Calculated properties

Crystal & Space group & System & Method & Result \\
\hline
VNb$_{5}$N$_{6}$ & P$\bar{6}$m2 & -1% biaxial strain parallel to (11$\bar{2}$0) & PET-OMAD-S (machine-learned potential) & elastic strain energy 3.661 meV/atom; mean in-plane stress σ$_{∥}$ (positive = tensile) -5.800 GPa \\
AuSn$_{2}$ & I4/mmm & -2.4% biaxial strain parallel to (001) & PET-MAD-S 1.6 (machine-learned potential) & elastic strain energy 5.451 meV/atom; mean in-plane stress σ$_{∥}$ (positive = tensile) -1.549 GPa \\
CuZn$_{2}$GaSe$_{4}$ & R3m & +2% (0001) biaxial strain, out-of-plane dimension fixed & MACE-MPA-0 (machine-learned potential) & elastic strain energy 6.623 meV/atom; mean in-plane stress σ$_{∥}$ (positive = tensile) 2.138 GPa \\
InNbS$_{3}$ & - & sheet, strained +0.75% along both in-plane axes & MACE-MPA-0 (machine-learned potential) & elastic strain energy 0.543 meV/atom; avg. in-plane σ$_{2D}$ (tension > 0) 0.481 N/m \\